Simulation summary

1. Ti4NiPt (space group P4/mmm): PET-OMat-S (machine-learned potential) bulk modulus 144 GPa
2. Bi4Br3Ca4IO8 (space group #8): TM (remark: doubtful: it includes the strain energy of another functional's geometry) heat of formation -2.07 eV atom⁻¹
3. BiClF2, (001)-oriented slab, about 14 Å thick (on the ordered crystal's own axes), with Br for the outermost F: DFT (PBEsol) theoretical E_g 2.77 eV
4. orthorhombic magnesium tin nitride (100), 11.8 Å film: DFT (r2SCAN) valence band maximum below the vacuum level 4.83 eV
5. titanium vanadium carbide Ti2V3C4 (space group #12): DFT (PBEsol) mean atomic volume 10.0 Å³ per atom
6. cesium rubidium palladium sulfide CsRbPdS2 (space group #44): hybrid DFT (HSE06) mean atomic volume 28.1 Å³ per atom
7. FePdNi6 intermetallic (space group #187), V_Ni^0 (site 1 of 2), 24-atom cell: hybrid DFT (HSE06) largest on-site spin moment 3.502 μ_B
8. BaFGaSb (100) (space group #129), 7.2 Å film: DFT (PBEsol) theoretical E_g 0.00 eV
9. ClSbSe (space group #12): HISS (remark: doubtful) effective mass of electrons 0.38 m0
10. Ag2BGaO4 (space group #82): DFT (PBEsol) bulk modulus 153 GPa
11. iron nickel germanide FeNi6Ge (space group #123), V_Ni^0 (next to 4 Fe and 8 Ni), 32-atom cell: r2SCAN+rVV10 DOS near E_F (about ±0.4 eV) 0.579 states/eV per atom, spin polarisation of the electronic states near the Fermi level -43.57 %, total magnetization of the cell 24.34 μ_B, largest on-site spin moment 3.264 μ_B
12. L12 TiIr3 (space group Pm-3m), V substituting for Ti, 1 in 8: r2SCAN+D3(BJ)+SOC energy of substitution 0.91 eV
13. zirconium tungsten nitride Zr3W3N4 (space group #5), Zr_W^0 (site 2 of 2), 30-atom cell, from the pure elements: DFT (LDA) (remark: doubtful: it includes the strain energy of another functional's geometry) E_f -3.00 eV
14. Ir6Al2B, (111) film, about 9 Å thick (on the ordered crystal's own axes), with In for the outermost Al: DFT (PBEsol) mean nearest-neighbor separation 2.193 angstrom, height difference Δz between the highest and lowest atoms 7.658 angstrom, distance from a substituent to the closest unsubstituted atom of the slab 2.818 angstrom
15. Zn2SiO4-V (space group Imma), In substituting for Si, 1 in 4: DFT (PBEsol) (remark: doubtful) total magnetization of the cell 0.500 μ_B, largest on-site spin moment 0.091 μ_B
16. Ru3PtAl4 intermetallic (space group #166), (11-20) facet, 6.3 Å film: PET-MAD-S 1.6 (machine-learned potential) surface formation energy 2.43 J/m2
17. zirconium ruthenium platinum silicide Zr6RuPt2Si6 (space group #71): PET-OMAD-S (machine-learned potential) heat of formation -1.07 eV atom⁻¹
18. strontium ruthenium aluminum oxide SrRuAlO6 (space group #149), (11-20) facet, 5.0 Å film: hybrid DFT (HSE06) theoretical E_g 1.03 eV
19. Rh8Sn (space group I4/mmm), (110) surface, 11.5 Å film: hybrid DFT (HSE06) WF 4.95 eV
20. Ba2AgCu (space group R3m): SG4 DOS near E_F (about ±0.4 eV) 0.766 states/eV per atom
21. AsGaInSb (110) (space group #17), 4.3 Å film: hybrid DFT (HSE06) theoretical E_g^dir 1.809 eV
22. LaYO3 (lanthanum yttrium oxide) (space group #148), (0001) facet, 10.2 Å film: hybrid DFT (HSE06) CBM depth below vacuum 0.71 eV
23. GeN8Si3Sn2 (space group #160), V_Si^0, 28-atom cell: r2SCAN+rVV10 total magnetization of the cell 4 μ_B, largest on-site spin moment 0.605 μ_B
24. HgZn4S3Se2 (space group Imm2): HISS theoretical E_g^dir 2.423 eV, orientationally averaged effective hole mass (harmonic average) 0.393 m0
25. Sc5AuAl4 intermetallic (space group #123): r2SCAN+SOC DOS near E_F (about ±0.4 eV) 0.617 states/eV per atom
26. tetragonal AuBr3Cs perovskite (100) (space group #139), 7.6 Å film: DFT (r2SCAN) theoretical E_g^dir 1.638 eV; vs experiment: bulk AuBr3Cs (distorted perovskite, I4/mmm): optical gap 1.6 eV (optical reflectivity)
27. niobium silicide NbSi (space group #198), (001) facet, 10.0 Å film: HSE12s+SOC DOS near E_F (about ±0.2 eV) 0.415 states/eV per atom
28. BGaNP (space group #156): hybrid DFT (HSE06) theoretical largest energy gap near the Fermi level 1.403 eV, theoretical energy of the lowest unoccupied state relative to the highest occupied state 1.403 eV
29. NbRhPt3 (space group Cmcm), (001) surface, 3.9 Å film: DFT (r2SCAN) mean nearest-neighbor separation 2.582 angstrom, film thickness t from the outermost nuclear positions 2.007 angstrom, minimum atomic pair distance r_min 2.512 angstrom
30. Li4HF3 (space group Pm-3m), Cl substituting for F, 1 in 12: B3PW91 theoretical largest energy gap near the Fermi level 8.391 eV, theoretical energy of the lowest unoccupied state relative to the highest occupied state 8.391 eV
31. strontium lead hydride SrPbH6 (space group #148): DFT (PBEsol) DOS near E_F (about ±0.4 eV) 0.093 states/eV per atom
32. NiAs-type titanium monoselenide (space group #194), Ru_Ti, 1 in 18: PET-OMat-S (machine-learned potential) energy of substitution 2.36 eV